Computed values

[PBEsol (partly with r²SCAN force constants) + T-matrix and Boltzmann transport] zinc-blende GaAs (F-43m), O on As's site, neutral, 1 unpaired electron, O relaxed off the site, 1e20 defects/cm³ (remark: the same calculation in r2SCAN missed its lab check; leaves out scattering by the defect's spin or reorientation; rough, as it relaxed to another structure than r2SCAN's; that move may be an artifact of one k-point): lattice thermal conductivity at 200 K = 33.3 W/(m K), lattice thermal conductivity at 400 K = 18.4 W/(m K), lattice thermal conductivity at 600 K = 12.6 W/(m K)
[binary-encounter-Bethe (BEB) theory on Hartree-Fock orbitals with an ωB97M-V threshold] gaseous CF3Br, name: bromotrifluoromethane (remark: not checked against measurements): total electron-impact ionization cross section at 100 eV = 7.61 Å², total electron-impact ionization cross section at 200 eV = 6.61 Å², total electron-impact ionization cross section at 500 eV = 4.20 Å², total electron-impact ionization cross section at 1000 eV = 2.64 Å²
[HSE06 on r²SCAN geometries] amorphous form of Ga2O3, Ga atom (neighbours O at 1.84, 1.84, 1.85 and 1.86 Å; nearest metal Ga at 3.09 Å; 4.5 Å from the defect) at an O vacancy holding one H (charge 0; as H on metal; the missing O was bonded to 3 Ga; nearest metals Ga at 1.8 Å, Ga at 2.0 Å, Ga at 2.2 Å, Ga at 3.2 Å and Ga at 3.3 Å) (remark: a learned potential made the glass; this form is never the stable one in HSE06): net s spin on the atom (in its PAW sphere) = 0.005 electrons, net p spin on the atom (in its PAW sphere) = 0.004 electrons, net d spin on the atom (in its PAW sphere) = 0.001 electrons
[ωB97M-V//ωB97X-D3(BJ)] gaseous WCl3(OH)⁺, cation of: trichloro(hydroxo)tungsten: ground-state spin multiplicity = 2
[r²SCAN+rVV10] a 2-atom Ag cluster on Si(111), with one CH3 on each top Si atom, unreacted with the surface (remark: this method missed its lab check; may include a change of the surface itself; the flat form may be barely stable, or a saddle): energy of the heaped or upright form less the flat-lying form = -0.11 eV
[transition-state theory on HSE06-D3(BJ)//r²SCAN+rVV10] OH-terminated amorphous TiO2 (4.1 OH nm⁻²), reaction O-H* + MoO2Br2 → O-MoO2Br* + HBr, A = 1.46 nm², P = 10 Pa (remark: not checked against measurements; one patch of a glass that a learned potential made): Arrhenius activation energy of desorption of the gaseous product (250 °C) = 0.42 eV, log10 of the rate constant of desorption of the gaseous product in s⁻¹ (250 °C) = 11.1
[r2SCAN] cubic CaF2 (calcium fluoride) (Fm-3m), CaF2-type, under uniaxial tensile stress along [111] (remark: past the first instability in r2SCAN): transverse strain (along [1-10], at 12.5% tensile strain) = -3.4 %, transverse strain (along [1-10], at 15% tensile strain) = -3.9 %, transverse strain (along [1-10], at 17.5% tensile strain) = -4.3 %, transverse strain (along [1-10], at 20% tensile strain) = -4.7 %
[ωB97M(2)//PBE0-D3(BJ)] gas-phase reaction InMe2(OiPr) + H2O → InMe(OH)(OiPr) + CH4 (remark: not checked against measurements; the barrier from the reactants' complex may be much higher): activation enthalpy at 298 K (one step, from separated reactants) = 60.1 kJ/mol
[r²SCAN+rVV10] borophosphosilicate glass with three B and two P to 14 Si (modelled as Si28B6P4O75), reaction P=O + NH3 → P(NH2)-OH of one molecule with one P=O bond, at one 1.46 Å bond picked for a low product, with the attacked P bonded to 4 O, and the double bond's O to 1 P (remark: barely checked against measurements; the glass is a bond-switching model; other bonds change too; probably about 0.2 eV too low, to judge by coupled cluster on molecules; includes the molecule's move from another atom, where it may react more easily): activation barrier (from the molecule's lowest state beside the bond) = 3.43 eV
[ωB97M-V//ωB97X-D3(BJ)] the gas-phase ion-pair formation e⁻ + InMe(vinyl) → In(vinyl)⁺ + CH3⁻ + e⁻ (remark: not checked against measurements): thermochemical threshold energy at 0 K = 8.56 eV
[r²SCAN+rVV10] non-polar orthorhombic (Pbcn) HfO2 with Al on 12.5% of the cation sites and compensating vacancies on 3.12% of the O sites, with the dopants clustered on neighbouring sites, Hf28Al4O62 supercell, cell shape and volume relaxed to zero stress (remark: not checked against measurements): shortest edge of the pseudocubic cell = 4.880 Å, middle edge of the pseudocubic cell = 5.135 Å, longest edge of the pseudocubic cell = 5.608 Å
[ωB97M-V//ωB97X-D3(BJ)] gas-phase dissociation SiF3(O2CH)⁺ → SiF3 + O2CH⁺ (rearranged) (remark: not checked against measurements): dissociation energy at 0 K = 1.68 eV